MgBaAsBr [P4/nmm] ((110) in-plane biaxial strain of +2%, no out-of-plane cell relaxation) was studied in hybrid DFT (HSE06), where its min. optical phonon freq. at Γ (imag. as negative) equals 28.43 cm⁻¹.

Within hybrid DFT (HSE06), Ru₃Pd₃Ta₂Si₄ [I4/mmm] is found to have a formation energy of -0.49 eV atom⁻¹.

Ca5Cu [P4/mmm] was studied in hybrid DFT (HSE06), where its N(E) within ~0.4 eV of E_F equals 0.829 states/eV per atom.

RuW₅ [Cmmm] was studied in PET-OMat-S (machine-learned potential), where its min. optical phonon freq. at Γ (imag. as negative) equals 102.6 cm⁻¹.

Within RPA@r2SCAN, ScPtP [P-6m2] is found to have a formation energy of -1.21 eV atom⁻¹.

Within DFT-PBEsol, CuInPd [P21/m] is found to have a bulk elastic modulus of 143 GPa.

InGa3Te3S [P3m1] (-2% biaxial strain in the (0001) plane) was studied in SCAN+rVV10, where its calculated smallest direct gap equals 1.169 eV.

Within DFT-PBEsol, Cd2HgSTe2 [Cm] is found to have a cell volume per atom of 30.8 Å³ per atom.